Ca3Cu3Si in C2/m, no. 12 by r2SCAN meta-GGA => hyperbolic bandwidth 0.00 eV, interband ε_2 averaged over 800–2500 nm 32
Ta3WSe2S6 in Imm2, no. 44 by r2SCAN+rVV10 => formation energy from the elements -1.1 eV atom⁻¹
HoCuW2O8 in P2/c by r2SCAN shifted to the HSE06 gap (remark: 4f levels left out) => calculated offset of the absorption onset above the band gap 0.21 eV, direct absorption onset at α = 10 μm⁻¹ 2.45 eV, absorption coefficient at 589 nm from direct transitions 0.00 per μm, ideal PCE at 0.5 μm absorber thickness (direct transitions only) 14.8 %
Pd2PtZn8 in C2/m, no. 12 by r2SCAN meta-GGA => Drude plasma energy ħΩ_p 6.78 eV, Fermi velocity v_F (rms) 9.74 ×10⁵ m/s, λ × ρ_0 10.9 ×10⁻¹⁶ Ω m², ħω_p,min 6.00 eV, Drude plasma energy (maximum over directions) 7.82 eV, best-axis ρλ 8.49 ×10⁻¹⁶ Ω m²
Y5Pd2Sb in I4/mcm by r2SCAN meta-GGA => reflectivity at 450 nm 31 %, reflectivity at 550 nm 47 %, reflectivity at 633 nm 54 %, reflectivity at 650 nm 55 %
Tl4Ba3O9 in R3, no. 146 by r2SCAN meta-GGA => m_e* 0.30 m_e
Nd2InGe2 in P4/mbm, no. 127 by r2SCAN meta-GGA => color coordinate L* 78, redness (a*) 2, yellowness (b*) 1, C*_ab 2
alpha-bismuth tetratitanate by r2SCAN with spin–orbit coupling => spin splitting ΔE_VB 0.00 meV, valence-band spin-splitting constant 0.00 eV Å, conduction-band spin splitting 0.00 meV, CB spin-splitting coefficient α 0.00 eV Å
Sc5Sb3 in Pnma, no. 62 by r2SCAN meta-GGA => slope of ln(magnetic moment) vs. ln(volume) 2.72, bulk modulus 77.5 GPa
Rb2PbBr6 in Fm-3m by r2SCAN+rVV10 => energy spacing of the two uppermost valence bands 0.00 eV
Ag2InAsSe4 in P1 by r2SCAN+rVV10 => distance between the nearest arsenic and selenium atoms 2.45 Å, distance between the nearest indium and selenium atoms 2.61 Å, distance between the nearest silver and selenium atoms 2.67 Å
LiNbO3 in C2/m by r2SCAN meta-GGA => electron density-of-states effective mass 11 m_e, effective density of states in the conduction band at 300 K 8.9e+20 cm⁻³, ΔE to next CB 0.00 eV, effective mass of a hole (m*_h) 1.9 m_e, density of states effective mass of holes 3.8 m_e, effective DOS N_v (T = 300 K) 1.9e+20 cm⁻³
Na5Tm4Si4O16F in I-4, no. 82 by r2SCAN meta-GGA => V/N 12 Å³ per atom
Pd2PtP in Pnma, no. 62 by r2SCAN meta-GGA => V/N 15 Å³ per atom
Li2Mg2IrAuIn2 in P-4m2, no. 115 by r2SCAN meta-GGA => V/N 17 Å³ per atom
MoRh2Pt6 in P4_2/mnm, no. 136 by r2SCAN meta-GGA => interband imaginary permittivity ε″ at 3 eV 17, interband imaginary permittivity ε″ at 5 eV 5.8